According to r2SCAN, MgZnSeS (I4₁md, no. 109) has a calculated smallest direct gap of 1.505 eV.

At the HSE06 level, Si₄CGe₃ (Amm2, no. 38) shows a formation energy of 0.27 eV/atom.

According to PBEsol, V₂CrFe (Fm3̄m, no. 225) has a lowest optical phonon at the zone centre (negative if imaginary) of 251.3 cm⁻¹.

At the PBEsol level, IrO₂ (iridium(IV) oxide) (P4₂/mnm, no. 136) (strained +2.25% in shear between [100] and [001]) shows a density of states within about 0.2 eV of the Fermi level of 0.476 states/eV per atom, an energy relative to the unstrained cell of 1.862 meV/atom and a shear stress of 2.524 GPa.

At the WC level, SrAuZnGa (R3m, no. 160) shows a lowest optical phonon at the zone centre (negative if imaginary) of 55.33 cm⁻¹.

At the HSE06 level, Li₄SrAs₂ (R3̄m, no. 166) (in the unit cell of Li₄SrP₂) shows a calculated band gap of 1.38 eV.

At the r2SCAN level, KRbGeAs2 (Ima2) shows a formation energy of -0.52 eV/atom.

According to r2SCAN+rVV10, Hf₂AuNi (Amm2, no. 38) has a density of states within about 0.2 eV of the Fermi level of 0.765 states/eV per atom and a mean Fermi velocity of 2.942 10⁵ m/s.